Calculated properties

At the r2SCAN meta-GGA level, monoclinic AgMg3(CO3)4 (C2, No. 5) shows a rms displacement along one axis at 0 K (Ag) of 0.041 Å, a rms displacement along one axis at 0 K (Mg) of 0.051 Å, a rms displacement along one axis at 0 K (C) of 0.050 Å and a rms displacement along one axis at 0 K (O) of 0.059 Å. According to r2SCAN meta-GGA, monoclinic LiAlAs2O7 (C2, No. 5) has a rms displacement along one axis at 0 K (Li) of 0.098 Å, a rms displacement along one axis at 0 K (Al) of 0.044 Å, a rms displacement along one axis at 0 K (As) of 0.033 Å and a rms displacement along one axis at 0 K (O) of 0.057 Å. According to r2SCAN+rVV10, Ba2ScGaS5 (Cmc21) has a rms displacement along one axis at 0 K (Ba) of 0.039 Å, a rms displacement along one axis at 0 K (Sc) of 0.047 Å, a rms displacement along one axis at 0 K (Ga) of 0.044 Å and a rms displacement along one axis at 0 K (S) of 0.053 Å. According to r2SCAN+rVV10, monoclinic CdBeTe2 (Cm, No. 8) has a rms displacement along one axis at 0 K (Cd) of 0.046 Å, a rms displacement along one axis at 0 K (Be) of 0.073 Å and a rms displacement along one axis at 0 K (Te) of 0.040 Å. At the r2SCAN meta-GGA level, tetragonal YBiV2O8 (I-4m2, No. 119) shows a rms displacement along one axis at 0 K (Y) of 0.036 Å, a rms displacement along one axis at 0 K (Bi) of 0.032 Å, a rms displacement along one axis at 0 K (V) of 0.037 Å and a rms displacement along one axis at 0 K (O) of 0.063 Å. According to r2SCAN meta-GGA, tetragonal Cd4BeS5 (I-4, No. 82) has a rms displacement along one axis at 0 K (Cd) of 0.045 Å, a rms displacement along one axis at 0 K (Be) of 0.070 Å and a rms displacement along one axis at 0 K (S) of 0.052 Å. At the r2SCAN+rVV10 level, TeSe2 (C2) shows a rms displacement along one axis at 0 K (Te) of 0.042 Å and a rms displacement along one axis at 0 K (Se) of 0.048 Å. At the r2SCAN+U level, rhombohedral V3MoO6 (R3, No. 146) shows a rms displacement along one axis at 0 K (V) of 0.038 Å, a rms displacement along one axis at 0 K (Mo) of 0.032 Å and a rms displacement along one axis at 0 K (O) of 0.053 Å.